DFT results

product complex for the gas-phase ligand-exchange reaction RhCl(PF3)2 + SiH2I2 → RhI(PF3)2 + SiH2ClI, singlet state
functional: ωB97M-V//ωB97X-D3(BJ)
remark: not checked against measurements
enthalpy at 298 K relative to the separated reactants: -148.8 kJ/mol

ZnO (zinc oxide), iridium at the zinc position, spin magnetic moments of 0 and 1 μB in charge states +3 and +2, respectively
functional: HISS
remark: the carrier changes its orbital on the way; such barriers missed their lab check, and real ones can be far lower
Marcus capture barrier (electron capture at charge +3): 0.27 eV
classical capture barrier from the configuration-coordinate curves (hole capture at charge +2): 0.01 eV
Marcus capture barrier (hole capture at charge +2): 0.01 eV

CoPtO2 (space group R-3m)
functional: r2SCAN + SOC + Boltzmann transport
remark: the same calculation in r2SCAN missed its lab check
electron mean free path at 295 K, as ρλ over the phonon-limited resistivity (along a): 68.4 nm
electron mean free path at 295 K, as ρλ over the phonon-limited resistivity (along c): 67.8 nm
current-weighted electron mean free path at 295 K (along a): 68.8 nm
current-weighted electron mean free path at 295 K (along c): 68.3 nm

amorphous Al2O3 on amorphous SiO2, O atom (bonded to 1 Si at 1.69 Å and 2 Al at 1.87 to 1.88 Å; 2.8 Å from the defect's centre; 0.1 Å into the amorphous SiO2 from the interface) at an O vacancy with added 2 H (charge +2; 1.8 Å into the amorphous Al2O3 from the interface) in a stack
functional: HSE06 ΔSCF
remark: atoms' shifts narrowly missed their lab check; one small model of the interface; includes a wider rearrangement of the stack; includes this model's interface dipole
core-level O 1s binding-energy shift (relative to the mean line inside the amorphous Al2O3 without the defect): 2.03 eV

orthorhombic Mo2C (dimolybdenum carbide) (space group Pbcn, #60), oxygen interstitial, most stable site, O next to 4 Mo, host C displaced off the lattice sites
functional: r2SCAN
shortest O-Mo distance: 1.92 Å
distance of O from the nearest ideal Mo site (an occupied one): 1.72 Å
distance of O from the nearest vacated C site: 1.9 Å

B-niobium pentoxide, potassium at the niobium position
functional: DD-RSH-CAM
emission width at 300 K (hole capture at charge -2): 0.85 eV

ZnO (wurtzite), Mn content 16.7% of cation sites, unstressed, disorder represented by a single Zn40Mn8O48 quasirandom cell
functional: r2SCAN+rVV10
remark: not checked against measurements
lattice constant a: 3.248 Å
lattice constant c: 5.225 Å

mixed adlayer of H2S, SH and H on sphalerite-structure ZnS(110), formed by adsorbing one molecule per top-layer Zn and dissociating a third of the molecules, band of the less bonded S-H stretch of hydrogen-bonded SH2 bonded to Zn (one mode per cell) at the reacting site before the step S-H* + HfCl4 → S-HfCl3* + HCl, in-plane cell area of 1.2 nm²
functional: PBEsol
mean length of the stretching bonds: 1.393 Å